PBEsol predicts that a cadmium dopant on a germanium site (CdGe) in tetragonal MoGe₂ (1 in 18) has a N(E) within ~0.4 eV of E_F of 0.331 states/eV per atom.
SOGGA predicts that the (010) surface of Ti2TaNb3 (P-1) (5.3 Å film) has a calculated E_g of 0.00 eV.
PBEsol gives the CdHgO₂ (112̄0) surface (R3̄m) (3.5 Å film) an E_surf of 0.38 J/m^2.
r2SCAN predicts that the Pt₃Zn₂ (110) surface (P4/mmm) (4.0 Å film) has an E_surf of 1.84 J/m^2.
r2SCAN gives the NiAgCu₃ (112̄0) surface (R3m) (6.5 Å film) an E_surf of 1.48 J/m^2.
PBEsol predicts that the neutral silicon vacancy (VSi) (site 2 of 6) in Si₆CGe₅ (Pm) (24-atom cell) has a N(E) within ~0.4 eV of E_F of 0.200 states/eV per atom.
r2SCAN predicts that the neutral gallium self-interstitial (Gaᵢ) in Ga₂AlNP₂ (Cm) (36-atom cell, from the pure elements) (remark: doubtful: it includes the strain energy of another functional's geometry) has a defect formation energy of 1.60 eV.
PBEsol predicts that BaMg2PtAu (Fmm2) has a mean atomic volume of 23.3 A^3/atom.
LDA gives the Co₂Pt₂NiAl (110) surface (P4mm) (3.8 Å film) a magnetic moment per atom of 0.67 μB per atom.
r²SCAN+D4 gives Ag3PO3 (R3c) a mean atomic volume of 13.4 A^3/atom.
PBEsol predicts that a neutral Bi-on-Pd antisite (site 1 of 4) in Hf2Pd9Bi (P4/mmm) (24-atom cell, from the pure elements) (remark: doubtful: the cell, or its vacuum, may be too small for this result) has a defect formation energy of 2.54 eV.
AM05 predicts that CdZn₇S₆Te₂ (Cm) has a calculated maximum bandgap in the neighbourhood of the Fermi energy of 0.952 eV and a calculated occupied-unoccupied gap of 0.952 eV.